Task: estimate the rev-vdW-DF2 result for substitutional S on the Ti site 1.0 Å below the Si-terminated C49-TiSi2(021) surface (a shortest, c intermediate, b longest axis, S relaxes off-site) (remark: this method missed its lab check on pure metals; the real surface would probably be partly covered by its own adatoms; metastable, as the impurity lies lower away from the site).
Answer: S_Ti defect formation energy with chemical potentials from gas-phase H2S minus H2 for S and the elemental solid for Ti 1.83 eV